Relaxed structures from a DFT study of the reaction HI* → H* + I* on Mo(110) precovered with 8.9 Cl per nm²

They can include metastable forms and reference structures, such as a clean host or a free molecule. Learned potentials proposed many of the starting structures, and made any amorphous part.

A slab (Cl10Mo64), relaxed in rev-vdW-DF2 with the first 32 atoms held:
74
Lattice="10.9074 0 0 -3.6358 10.2836 0 0 0 25" pbc="T T F"
Mo 0 0 6
Mo 2.727 0 6
Mo 5.454 0 6
Mo 8.181 0 6
Mo -0.909 2.571 6
Mo 1.818 2.571 6
Mo 4.545 2.571 6
Mo 7.272 2.571 6
Mo -1.818 5.142 6
Mo 0.909 5.142 6
Mo 3.636 5.142 6
Mo 6.363 5.142 6
Mo -2.727 7.713 6
Mo 0 7.713 6
Mo 2.727 7.713 6
Mo 5.454 7.713 6
Mo 0.909 1.285 8.226
Mo 3.636 1.285 8.226
Mo 6.363 1.285 8.226
Mo 9.089 1.285 8.226
Mo 0 3.856 8.226
Mo 2.727 3.856 8.226
Mo 5.454 3.856 8.226
Mo 8.181 3.856 8.226
Mo -0.909 6.427 8.226
Mo 1.818 6.427 8.226
Mo 4.545 6.427 8.226
Mo 7.272 6.427 8.226
Mo -1.818 8.998 8.226
Mo 0.909 8.998 8.226
Mo 3.636 8.998 8.226
Mo 6.363 8.998 8.226
Mo 2.719 0.006 10.432
Mo 7.262 2.561 10.413
Mo -1.811 5.153 10.413
Mo 0.017 7.725 10.413
Mo 2.717 7.719 10.403
Mo 1.813 10.264 10.413
Mo 10.898 0.002 10.543
Mo -0.909 2.571 10.459
Mo 1.81 2.581 10.544
Mo 4.549 2.576 10.463
Mo 0.916 5.142 10.461
Mo 3.655 5.123 10.514
Mo 6.378 5.131 10.492
Mo 5.477 7.7 10.515
Mo 8.177 7.707 10.463
Mo 4.548 10.277 10.46
Mo 6.347 1.313 12.489
Mo 8.187 3.848 12.544
Mo -0.94 6.433 12.486
Mo 0.872 9.024 12.536
Mo 2.726 3.886 12.636
Mo 4.475 6.476 12.576
Mo 6.336 8.987 12.637
Mo 3.705 1.225 12.66
Mo 0.915 1.28 12.666
Mo 9.093 1.306 12.714
Mo -0.025 3.848 12.724
Mo 1.873 6.464 12.686
Mo 3.616 8.934 12.688
Mo -1.74 8.953 12.66
Mo 5.535 3.856 12.853
Mo 7.299 6.346 12.85
Cl 7.071 2.588 14.548
Cl 9.014 5.324 14.549
Cl 2.297 0.304 14.577
Cl 3.933 2.919 14.578
Cl 1.474 4.901 14.585
Cl 5.561 5.71 14.648
Cl 7.65 8.172 14.577
Cl 1.929 8.272 14.606
Cl 4.959 9.831 14.583
Cl -0.354 2.178 14.653
